Within LAK on r2SCAN geometries, an In atom (bonded to 5 O at 2.07 to 2.35 Å) in low-density a-InGaZnO₄ (ρ = 5.24 g/cm³) (quenched sample no. 3, free of defects) (remark: such values missed their lab check, which had only other elements; a learned potential made the glass) is found to have a ¹¹⁵In quadrupolar coupling constant C_Q of -212 MHz.